DFT results

1. CoPt2Ni3 in C2/m: EAM (force field) average volume per atom 11.9 Å³ per atom
2. rhombohedral lithium aluminum disulfide (LiAlS<sub>2</sub>) in R3m, rhombohedral: GGA-PBEsol average volume per atom 19.6 Å³ per atom